First-principles data

| Formula | Space group | System | Functional | Near-Fermi-level density of states (DOS, window half-width ≈ 0.4 eV) [states/eV per atom] |
|---|---|---|---|---|
| Au3PdZr2 | No. 99 | - | HSE | 0.278 |
| SnGaMg14 | No. 187 | neutral missing Mg atom (v_Mg) (next to 1 Ga, 10 Mg and 1 Sn), 32-atom cell | HSE | 0.370 |